Calculated properties

| Formula | Case | Functional | Remark | Result |
|---|---|---|---|---|
| half-OH, half-H terminated Si(100)-(2×1) surface (one of each per dimer, every OH on the same side of the row) | etch step (*Si)2(*SiH)Si(OH) + HBr(g) → (*Si)2(*SiH)SiBr + H2O(g) (HBr replacing OH), surface unit cell of 1.18 nm² | RPBE//r²SCAN+rVV10 | r2SCAN+rVV10 missed its lab check on barriers; a higher saddle may lie on the way; the saddle covers only a later part of the step | activation barrier (from the start of the path) 0.46 eV; transition-state energy (relative to the separated reactants) 0.59 eV; overall barrier (largest rise from any state to a later one, desorption included) 0.67 eV |
| methylated amorphous SiO2 with 2.8 × 10¹⁴ Si-CH3/cm² and 1.4 × 10¹⁴ OH/cm² (SiOCH model) | reaction O-H* + Ru(EtCp)(NC4H4) → O-Ru(NC4H4)* + EtCpH (Ru(EtCp)(NC4H4) = (ethylcyclopentadienyl)(pyrrolyl)ruthenium), 1.45 nm² surface unit cell | HSE06-D3(BJ)//r²SCAN+rVV10 | r2SCAN+rVV10 missed its lab check on barriers; a lower path may exist; one patch of a glass that a learned potential made; the slab may have a lower form | activation barrier (from the adsorbed state) 2.62 eV; transition-state energy (relative to the separated reactants) 1.43 eV |
| bare Cu(111) surface | reaction SiMe3(OMe) → C4H11OSi* + H* (by C-H scission; SiMe3(OMe) = methoxytrimethylsilane), 0.88 nm² surface unit cell | RPBE//r²SCAN+rVV10 | r2SCAN+rVV10 missed its lab check on barriers | activation barrier (from the adsorbed state) 1.63 eV; transition-state energy (relative to the separated reactants) 2.23 eV |
| Si0.5Ge0.5(100)-(2×1) slab with one H adsorbed on each atom of the surface dimers | reaction Si-H* + SiH2Cl2 → Si-Cl* + SiH3Cl, 1.22 nm² surface unit cell | r²SCAN+rVV10 | this method missed its lab check on barriers; one random arrangement of the alloy | activation barrier (from the adsorbed state) 1.46 eV; transition-state energy (relative to the separated reactants) 1.16 eV |
| a-Si3N4 with 4.3 NH2/nm² and 4.3 NH/nm² | reaction [C5H7O2]* + Hf(OiPr)4 → OiPr* + [C5H7O2]Hf(OiPr)3 (Hf(OiPr)4 = tetraisopropoxohafnium) at a full inhibitor layer of acetylacetone (enol) (bound by Hacac + NH2* → C5H7O2* + NH3; 3.4 per nm²), less one molecule per cell,, 1.16 nm² surface unit cell | r²SCAN+rVV10 | not checked against measurements; crowded by its periodic images; its edge-sharing tetrahedra may be unusually reactive; one patch of a glass that a learned potential made; the slab has a lower form | activation barrier (from the adsorbed state) 2.99 eV |
| amorphous Al2O3 with 7.2 OH per nm² | reaction W(CO)6 → W(CO)5* + CO, 1.11 nm² cell | ωB97M-V//r²SCAN+rVV10 | r2SCAN+rVV10 missed its lab check on barriers; includes a surface proton's move; one patch of a glass that a learned potential made; other bonds change too; the slab has a lower form | activation barrier (from the adsorbed state) 1.44 eV |